First-principles data

According to r2SCAN meta-GGA, Mg3TiPt4 in P4/mmm has an energy of the lowest plasmon mode of 15.94 eV.
At the r2SCAN meta-GGA level, filled skutterudite Co₄P₁₂Yb shows an energy of the lowest plasmon mode of 20.94 eV.
At the r2SCAN meta-GGA level, AsMgPt₅ in P4/mmm shows an energy of the lowest plasmon mode of 19.95 eV and a spectral width of the indefinite-permittivity range of 0.00 eV.
According to r2SCAN meta-GGA, Ta₄Zn₃ in P6/mmm has an energy of the lowest plasmon mode of 17.71 eV and a spectral width of the indefinite-permittivity range of 0.00 eV.
According to r2SCAN meta-GGA, As₅Fe₁₂ in R32 has an energy of the lowest plasmon mode of 19.93 eV.
At the r2SCAN meta-GGA level, CSiV₃ in Pnma shows an energy of the lowest plasmon mode of 21.44 eV and a spectral width of the indefinite-permittivity range of 0.00 eV.
At the r2SCAN meta-GGA level, Ni₂Sb₂Sc in P4/nmm shows an energy of the lowest plasmon mode of 16.22 eV.
At the r2SCAN meta-GGA level, AlN₈Ta₇ in Fm3̄m shows an energy of the lowest plasmon mode of 16.08 eV.